With r2SCANh, we obtain for Ag12Ir11SbS24 (P-3m1, no. 164) a density ρ of 7.47 g/cm3 and an E_compound − E_competing phases of 30 meV atom⁻¹.